Simulation summary

- fluorite-type lead fluoride: DFT (r2SCAN) band gap temperature coefficient near 300 K at fixed lattice (r2SCAN phonons) -2.408 meV/K